Calculated properties

Task: estimate the ωB97X-D3(BJ) result for gaseous Pt(CO)3(PMe3) (name: tricarbonyl(trimethylphosphine)platinum).
Answer: Hirshfeld partial charge on platinum 0.08 e, q_Hirshfeld per CO ligand -0.09 e and net Hirshfeld charge on the coordinated trimethylphosphine 0.19 e